[rev-vdW-DF2] clean alpha-Al₂O₃ (11̄02), ordered monolayer of the phosphonic acid C8H19O3P (R-PO(OH)2 → RPO3H* + H*, R = octyl, H* on a surface anion), 2.74 molecules per nm², 2 per cell (remark: this kind of calculation missed its lab check; protons moved, so the layer isn't quite the equation's product): monolayer thickness (from the uncoated surface's top atom to the molecules', not counting H) = 7.9 Å
[rev-vdW-DF2] bare (111)-oriented rhodium surface, ordered monolayer of the phosphonic acid C6H7O3P (R-PO(OH)2 → RPO3H* + ½ H2, R = phenyl), 4.6 molecules per nm², 2 per cell (remark: this kind of calculation missed its lab check): monolayer thickness (from the uncoated surface's top atom to the molecules', not counting H) = 7.2 Å